{"formula": "ordered Ge₀.₅Si₅.₅C", "sg": "R3m", "case": "-2.4% strain along [0001], no Poisson relaxation", "xc": "HSE06", "calculated band gap [eV]": 0.0}
{"formula": "Sr2CuZnN", "sg": "P4/mmm", "xc": "HSE06", "volume [Å³ per atom]": 22}